compound  space group  system  theory  result
La2Au4Al3Si  P-4m2  neutral Au vacancy (site 1 of 3), 30-atom cell  HSE06  electronic DOS in a window of about ±0.4 eV centered on the Fermi energy 0.407 states/eV per atom
SrPt₂ZnIn  I4̄m2, no. 119  neutral antisite In on the Sr sublattice (InSr), supercell size: 25 atoms  r2SCAN  electronic DOS in a window of about ±0.4 eV centered on the Fermi energy 0.400 states/eV per atom
HfV₂H₄  I4₁/a, no. 88  Ni on the vanadium site (Ni_V), 25% Ni substitution  PBEsol  electronic DOS in a window of about ±0.4 eV centered on the Fermi energy 0.459 states/eV per atom
Ni₂AuInSb  P3m1, no. 156  neutral vacant Au site (VAu), supercell size: 45 atoms  BLYP  electronic DOS in a window of about ±0.4 eV centered on the Fermi energy 0.463 states/eV per atom
NbW₃S₆Se₂  Imm2, no. 44  -  GFN1-xTB (tight binding)  electronic DOS in a window of about ±0.4 eV centered on the Fermi energy 0.509 states/eV per atom
MoSi2-type Ti2Pd  I4/mmm  V substituting for Ti, 1 in 18  HSE06  electronic DOS in a window of about ±0.4 eV centered on the Fermi energy 0.509 states/eV per atom
Cd₄SnS₅  I4/mmm, no. 139  -  r2SCAN  electronic DOS in a window of about ±0.4 eV centered on the Fermi energy 0.087 states/eV per atom
IrRh₂Pt  P4/mmm, no. 123  -  LDA  electronic DOS in a window of about ±0.4 eV centered on the Fermi energy 1.232 states/eV per atom
TiNi₃Si₄  Pmc2₁, no. 26  neutral vacant Si site (VSi) (site 4 of 4), supercell size: 32 atoms  HSE06  electronic DOS in a window of about ±0.4 eV centered on the Fermi energy 0.283 states/eV per atom
Ga₇AlN₆P₂  P3m1, no. 156  neutral interstitial Al (Alᵢ), supercell size: 48 atoms  SG4  electronic DOS in a window of about ±0.4 eV centered on the Fermi energy 0.077 states/eV per atom
Sr₂IrNi  R3m, no. 160  neutral vacant Sr site (VSr) (site 2 of 2), supercell size: 28 atoms  PBEsol  electronic DOS in a window of about ±0.4 eV centered on the Fermi energy 1.190 states/eV per atom; spin polarization near EF -10.61 %; total spin moment ms of the cell 1.948 μB; maximum site-projected spin moment 0.200 μB
La₂Zn₄Al₃Si  C222, no. 21  Au on the Zn site (AuZn) (site 2 of 3), 1 in every 12 substituted  HSE06  electronic DOS in a window of about ±0.4 eV centered on the Fermi energy 0.243 states/eV per atom
La₂Rh₄Ga₃Al  C222, no. 21  Si on the Ga site (SiGa) (5-fold site), 1 in every 9 substituted  r2SCAN  electronic DOS in a window of about ±0.4 eV centered on the Fermi energy 0.518 states/eV per atom
Ca₃Cu₈Ga₃  P1̄, no. 2  -  SCAN+rVV10  electronic DOS in a window of about ±0.4 eV centered on the Fermi energy 0.393 states/eV per atom
TiCuB  Cmcm, no. 63  -  PBEsol  electronic DOS in a window of about ±0.4 eV centered on the Fermi energy 0.320 states/eV per atom
HfAuZn4  P6/mmm  neutral Au-on-Hf antisite, 36-atom cell  HSEsol  electronic DOS in a window of about ±0.4 eV centered on the Fermi energy 0.285 states/eV per atom